Computed values

[LDA] trigonal ordered GaSe0.75S0.25 [No. 156], nitrogen replacing sulfur (N_S), 1 out of 4 (remark: doubtful): total spin moment m_s of the cell = 0.200 Bohr magnetons, largest local magnetic moment (spin contribution) = 0.023 Bohr magnetons
[GGA-PBEsol] CaH12O6Br2 [P321], neutral Br interstitial, 42-atom cell: total spin moment m_s of the cell = 1 Bohr magnetons, largest local magnetic moment (spin contribution) = 0.382 Bohr magnetons
[revTPSS] hexagonal ordered Ge1.5Si1.5N4 [No. 174], neutral antisite silicon on the nitrogen sublattice (Si_N) (next to 2 Ge and 1 Si), 28-atom supercell (remark: doubtful): total spin moment m_s of the cell = 0.334 Bohr magnetons, largest local magnetic moment (spin contribution) = 0.041 Bohr magnetons
[GGA-PBEsol] rhombohedral Co1 Fe1 Li2 O4 [No. 166], magnesium replacing lithium (Mg_Li), 1 out of 8 (remark: doubtful): total spin moment m_s of the cell = 7 Bohr magnetons, largest local magnetic moment (spin contribution) = 3.523 Bohr magnetons